Computed values

## Ti₂W₃ [R-3m]
SG4 results
average DOS within approximately ±0.2 eV of the Fermi level: 1.123 states/eV per atom

## TaNi5 [P-62m]
optB86b-vdW results
average DOS within approximately ±0.2 eV of the Fermi level: 0.792 states/eV per atom

## MnFe₂Al₃ [P4/mmm]
HLE17 results
average DOS within approximately ±0.2 eV of the Fermi level: 0.826 states/eV per atom
DOS spin polarization near E_F: -60.91 %
maximum spin magnetic moment on a single atom: 3.347 μ_B

## A15 Ta₃Sn, -3.6% equibiaxial strain in (001)
HSE06 results
average DOS within approximately ±0.2 eV of the Fermi level: 0.709 states/eV per atom
strain energy E_s: 63.95 meV/atom
average in-plane stress (σ_xx + σ_yy)/2 (tensile > 0): -15.28 GPa